- CuAlGeSiN4 in Pc: HSE06 calculated electronic band gap 3.12 eV
- AgCu2Sc3Se6 in P2/m: HSE06 calculated direct gap Eg^dir 1.52 eV
- tetrataenite (FeNi), (201)-oriented surface: r2SCAN surface energy 2.55 J m⁻²
- SiP2O7 in P6_3/m: r2SCAN electron band mass 0.53 m_0
- LiSrPO4 in P31c: r2SCAN magnetic moment 0.00 μB/atom
- Li2SnMoO6 in R3: r²SCAN+U volumetric mass density 5.22 g/cc, ΔE vs. competing phases 102 meV atom⁻¹
- NaPaO3 in R-3c: r²SCAN+rVV10 ΔEf -3.32 eV/atom
- In2TiSe5 in P-1: r²SCAN+rVV10 mean atomic volume 25.4 Å3/atom
- PdAuH in R3m: r2SCAN magnetic moment 0.00 μB/atom
- Pr2O2S in P-3m1, temperature: 300, mass of: S, mass: 79.0: Boltzmann equation in r²SCAN+rVV10, with S's mass set to 79 wave-like tunneling fraction of the lattice thermal conductivity at 300 K from the Boltzmann transport equation in r2SCAN with the mass of one element altered 0.00 %, 4-phonon to total scattering rate ratio τ_4ph⁻¹/τ_tot⁻¹ for heat-carrying modes with one element's mass rescaled (phonon BTE, r2SCAN, 300 K) 7.0 %, κ-weighted median phonon MFP at 300 K with mass substitution on one element (Boltzmann transport, r2SCAN meta-GGA) 53.9 nm, BTE-calculated LTC along the a axis at 300 K using r2SCAN with one element assigned a different mass 18.95 W/(m K), κL along b at 300 K (r2SCAN, phonon BTE, modified mass for one element) 18.95 W/(m K), phonon thermal conductivity in the c direction at 300 K from the BTE with r2SCAN force constants and one element assigned a different mass 12.60 W/(m K)
- BiMgSe2(01-12) surface in R-3m: r²SCAN+rVV10 (remark: perhaps lowered by a distortion) surface energy 0.13 J m⁻²
- ScHS in P-6m2: HSE06 calculated direct gap Eg^dir 1.71 eV
- Rh3Zn2Si in P-3m1: r2SCAN shear modulus 94 GPa, tensile modulus 248 GPa
- HgSiO3 in I-4: r²SCAN0 static relative permittivity 3.8
- U2Fe2C3(20-1) surface in C2/m: r2SCAN surface energy 2.21 J m⁻²
- AgScTe2 in P6_3mc, temperature: 300: Boltzmann equation in r²SCAN orientation-averaged phonon thermal conductivity at 300 K from r²SCAN Boltzmann transport calculations 1.16 W/(m K), lattice contribution to the thermal conductivity along the least conducting axis at 300 K, calculated by solving the BTE with the r²SCAN functional 0.92 W/(m K), highest-to-lowest directional ratio of lattice thermal conductivity κl at 300 K obtained by solving the BTE with r2SCAN force constants 1.38, mean relative phonon linewidth at 300 K (BTE, r2SCAN) 6.86 %, ratio of coherence conductivity κc to total lattice thermal conductivity κL at 300 K (BTE with the r2SCAN functional) 9.32 %
- wurtzite CdTe in P63mc, (11-20) surface: r2SCAN surface energy 0.23 J m⁻²
- NiV2O6(10-1) surface in C2/m: r²SCAN+U surface energy 0.62 J m⁻²
- AgHgZnInSeS3 in P1: TASK calculated energy difference ΔEg between the smallest direct and fundamental band gaps in TASK 0.00 eV
- AcCu2Al3 in P6/mmm: r2SCAN bulk modulus B0 92 GPa
- K2PdP2 in Cmcm: r²SCAN+rVV10 magnetic moment 0.00 μB/atom
- Ag2BeSiO4 in P1: r2SCAN magnetic moment 0.00 μB/atom
- CaMnO3 in Cmcm: r²SCAN+U mean atomic volume 10.3 Å3/atom
- ordered Ba0.5Sr0.5TiO3 in P4/mmm: Meep, on r²SCAN with the gap of HSE06 efficiency of one zone of a flat lens at a wavelength of 532 nm 51 %
- CsPbO2 in C2: r2SCAN magnetic moment 0.00 μB/atom
- ScGa3O6 in R3: r2SCAN mean atomic volume 10.2 Å3/atom
- Tl2AgAl3Si3O12 in Cc, temperature: 300: r2SCAN c-axis phonon thermal conductivity κph at T = 300 K (Boltzmann transport equation, r²SCAN meta-GGA) 1.11 W/(m K)
- Zr5N4(310) surface in I4/m: r2SCAN surface energy 1.65 J m⁻²
- RaPbO3 in Pm-3m, temperature: 300: self-consistent phonons (a learned potential corrected by r²SCAN, on DFT's structure as the potential relaxed it when warm) lowest static mode wavenumber in the superlattice at 300 K from SCPH using an r2SCAN-corrected machine-learned force field 42 cm-1, static ω of the softest cell-doubling phonon (T = 300 K, SCPH, r²SCAN-corrected ML potential) 42 cm-1, static-limit frequency of the softest q = 0 optical phonon at 300 K from SCPH with a machine-learned force field corrected to r²SCAN 91 cm-1, σ^A (300 K, SCPH, r²SCAN-corrected MLIP, incl. zero-point motion) 0.27, equilibrium volume at 300 K (SCPH, r2SCAN-corrected MLIP) 16.57 Å3/atom, vibrational free energy F_vib at T = 300 K (SCPH, r²SCAN-corrected ML potential) -13.4 meV atom⁻¹
- Gd2CuTiO6 in P21/c: r²SCAN+U calculated electronic band gap 1.77 eV
- rhombohedral Ni3C: r2SCAN mean atomic volume 9.6 Å3/atom
- HgAsP in C222_1, temperature: 600, bands: hse06, carriers: holes, doping: 19: AMSET without the carriers' screening of phonons (r²SCAN's bands fitted to HSE06's, with spin-orbit coupling) μh (AMSET, 600 K) 57 cm2/V·s, AMSET hole mobility along the second-best axis at 600 K 63 cm2/V·s, polar optical phonon (POP) fraction of intrinsic hole scattering at 600 K 96 %, Fröhlich scattering rate for holes in the pristine material at 600 K 59.6 per ps, AMSET carrier mobility at a p-type doping level of 10¹⁹ cm⁻³ and T = 600 K 45 cm2/V·s, AMSET electrical conductivity at 600 K for a hole concentration of 10¹⁹ cm⁻³ 72 S/cm